With r²SCAN, we obtain for a dilute solid solution of molybdenum in Ni7PdSi8 (space group P-1, No. 2) a ΔH_sol(Mo) of 0.21 eV, a solution energy of Mo referenced to its chemical potential at saturation of 1.41 eV and a change in supercell volume due to one Mo atom of 1.6 Å^3. Calculations on a dilute solid solution of molybdenum in Hf5ZrN6 (space group C2/m, No. 12) with r²SCAN yield a ΔH_sol(Mo) of 0.62 eV, a solution energy of Mo referenced to its chemical potential at saturation of 0.77 eV and a change in supercell volume due to one Mo atom of -3.2 Å^3.